HfCoGe (Pnma), +1% uniaxial strain along [010]
functional: DFT-r2SCAN
calculated band gap: 0.0 eV

B₅PN₂Sb₂ (Imm2)
functional: BLYP
calculated band gap: 0.0 eV

Na₂ZnSnCl₆ (R3)
functional: DFT-HSE06
calculated band gap: 3.7 eV

KH₂PO₃S (Cm)
functional: DFT (LDA)
calculated band gap: 4.4 eV

Cs₃KRb₂O₆ (Imm2), +2.4% biaxial strain in the (001) plane
functional: RS-DDH
calculated band gap: 4.4 eV

MgSnP2O8 (C2/m), +1% biaxial strain in the (010) plane, other dimensions held
functional: B3PW91
calculated band gap: 5.1 eV

NbCr₃C₄ (Pm-3m)
functional: PBEsol+SOC
calculated band gap: 0.0 eV

Hg₂Zn₅Te₇ (I-4m2)
functional: HSE12s+SOC
calculated band gap: 1.0 eV

tetragonal BaTiO3 (P4mm), +2.4% uniaxial strain along [110]
functional: DFT-HSE06
calculated band gap: 3.1 eV
measured: unstrained BaTiO3 (perovskite, P4mm): band gap = 3.3 eV (approximate)

CoRh₂Se₄ (C2/m), +1.8% shear strain between [001] and [010]
functional: DFT-PBEsol
calculated band gap: 0.0 eV

carbon disulfide (CS₂) (P4₂/mnm), at 4 GPa
functional: optB88-vdW
calculated band gap: 1.8 eV

Ca2Sc3Se6 (C2/m), on the lattice of Ca2Sc3S6
functional: HISS
calculated band gap: 0.0 eV

Li₇TaO₆ (R3), +1% biaxial strain in the (10-10) plane, other dimensions held
functional: GW (G0W0@r²SCAN)
calculated band gap: 7.0 eV

Hf₆PdGa₂ (P-62m)
functional: DFT-r2SCAN
calculated band gap: 0.0 eV

MoAu₄ (C2/m), on the lattice of CrAu4
functional: PBEsol+DMFT
calculated band gap: 0.0 eV

In₂Ga₂Te₃S (Cmmm)
functional: HSE12s
calculated band gap: 0.2 eV

Ba₃SrTi₄O₁₀ (I4/mmm)
functional: DFT-PBEsol
calculated band gap: 0.0 eV

SrMg₂SnGe (I4mm)
functional: optB88-vdW
calculated band gap: 0.0 eV

Zn6Sn (R-3m)
functional: optB88-vdW
calculated band gap: 0.0 eV

SrFeCr2O8 (P-3m1)
functional: DFT-HSE06
calculated band gap: 0.0 eV

hafnium trisulfide (HfS₃) (P2₁/m), -0.5% uniaxial strain along [010]
functional: SCAN0
calculated band gap: 2.8 eV
measured: unstrained HfS3 (ZrSe3 type, P21/m): optical gap = 1.95 eV (diffuse reflectance spectroscopy)

Bi₂Si₃O₉ (P6₃/m), +2.4% uniaxial strain along [1-100], other dimensions held
functional: DFT-PBEsol
calculated band gap: 3.5 eV

Pb3O4 (Pbam), +1% uniaxial strain along [100], other dimensions held
functional: HSEsol+SOC
calculated band gap: 2.0 eV
measured: unstrained Pb3O4 (red lead, P42/mbc): band gap = 2.25 eV

CaIn₂SiO₆ (Cc), -2.4% biaxial strain in the (001) plane
functional: DFT-HSE06
calculated band gap: 3.9 eV